CeTh₂O₄Se₂ in I4mm, No. 107 | r²SCAN | formation energy: -3.42 eV/atom
Sr₃ReN₄ in Fmm2, No. 42 | r²SCAN | formation energy: -0.83 eV/atom
LiAlSn₂As₄ in I4̄, No. 82 | r2SCAN+rVV10 | formation energy: -0.35 eV/atom
HgSO4 in Pmn21 | HSE06 | formation energy: -1.07 eV/atom [experiment: formation enthalpy = -704.17 kJ/mol (298 K)]
Th₃O₅Br₂ in C2/m, No. 12 | r²SCAN | formation energy: -3.38 eV/atom
Y₂IrGe₂ in C2/m, No. 12 | r2SCAN+rVV10 | formation energy: -1.03 eV/atom
KSmCu2As2 in P-3m1 | r²SCAN | formation energy: -0.82 eV/atom
BaTaTe3 in P63/mmc | r2SCAN+rVV10 | formation energy: -0.99 eV/atom
Ca₃In in Pm3̄m, No. 221 | r²SCAN | formation energy: -0.28 eV/atom
KSnTaS₅ in P1, No. 1 | r2SCAN+rVV10 | formation energy: -0.96 eV/atom
LiGe₂N₃ in Cmc2₁, No. 36 | r²SCAN | formation energy: -0.38 eV/atom
Li2ZnCl4 in I-42m | r2SCAN+rVV10 | formation energy: -1.81 eV/atom
BaPbSi₂O₆ in Cmcm, No. 63 | r²SCAN | formation energy: -2.82 eV/atom
LiNiZrN₂ in P3m1, No. 156 | r²SCAN | formation energy: -0.91 eV/atom
Na2MgGeO4 in C2221 | r²SCAN | formation energy: -2.20 eV/atom
Sr₃ZnNb₂O₉ in P3̄m1, No. 164 | r²SCAN | formation energy: -3.00 eV/atom
Sm₆Mn₃Sb₄O₆ in Immm, No. 71 | r²SCAN | formation energy: -2.34 eV/atom
BaIn₂Te₄ in I422, No. 97 | HSE06 | formation energy: -0.94 eV/atom
GaSCl in Pnnm | r2SCAN+D4 | formation energy: -1.08 eV/atom
Sr₃PbO₄ in R3m, No. 160 | r²SCAN | formation energy: -2.53 eV/atom
Li₂HfBr₆ in C2/m, No. 12 | r2SCAN+rVV10 | formation energy: -1.64 eV/atom
RbVTeO6 in P41 | r²SCAN | formation energy: -1.86 eV/atom
V₆AlGe in Pm3̄, No. 200 | r²SCAN | formation energy: -0.28 eV/atom
cubic pyrochlore AgSbO₃ | r2SCAN+rVV10 | formation energy: -1.20 eV/atom
LuReSi in Pnma, No. 62 | r²SCAN | formation energy: -0.61 eV/atom
CsRbMoO₄ in P3̄m1, No. 164 | r²SCAN | formation energy: -2.27 eV/atom
CaZr₂N₃ in Immm, No. 71 | GGA-PBEsol | formation energy: -1.74 eV/atom
KRh2P2 in I4/mmm | GGA-PBEsol | formation energy: -0.77 eV/atom
β-NaFeO2-type LiInS₂ | r²SCAN | formation energy: -1.14 eV/atom
NaHgSe in C2/m, No. 12 | r²SCAN | formation energy: -0.71 eV/atom
ScAgBe₄ in P6̄m2, No. 187 | r²SCAN | formation energy: -0.06 eV/atom
La₃AlC in R3m, No. 160 | r²SCAN | formation energy: -0.29 eV/atom